Calculated properties

compound & case & theory & remark & energy of the transition state relative to the gas-phase reactant [eV] \\
\hline
the reaction Mo((CH3)3CN)2Cl2* → Mo((CH3)3CN)2Cl* + Cl* on Mo(110) precovered with 14.3 Zn per nm² & 1.75 nm² cell & r²SCAN+rVV10//rev-vdW-DF2 & the same calculation in rev-vdW-DF2 missed its lab check on clean surfaces' barriers & -1.97 \\
reaction N$_{2}$H$_{4}$* → NH$_{2}$NH* + H* on Ru(10-15) precovered with 0.6 p-cymene per nm² & 1.69 nm² cell, cymene: p-cymene & optB88-vdW//rev-vdW-DF2 & the same calculation in rev-vdW-DF2 missed its lab check on clean surfaces' barriers; the search may have missed a lower arrangement of the layer; any barrier to entering the layer is left out & -1.22 \\
elementary step H$_{2}$O* ⟶ OH* + H* on a Rh(111) surface precovered with hexafluoroacetylacetonate at 1.3 nm⁻² & 1.57 nm² cell, hfac: hexafluoroacetylacetonate & rev-vdW-DF2 & this method missed its lab check on clean surfaces' barriers; any barrier to entering the layer is left out & 0.23 \\
reaction Ir(CH2CHCHCH2)(Cp)* → Ir(Cp)* + CH2CHCHCH2* on Ir(211) precovered with 7.7 NH per nm² & 1.82 nm² cell & r²SCAN+rVV10//rev-vdW-DF2 & the same calculation in rev-vdW-DF2 missed its lab check on clean surfaces' barriers; the barrier may be too high, as the path starts above the reactants' lowest state; any barrier to entering the layer is left out & -2.22 \\